Formula	Case	Functional	Maximum Ru–P bond distance in the adsorbate [Å]	Maximum F–P bond distance in the adsorbate [Å]
Ru(PF3)5 adsorbed on Ru(0001) precovered with 7.5 H per nm²	1.59 nm² cell	rev-vdW-DF2	2.26	1.59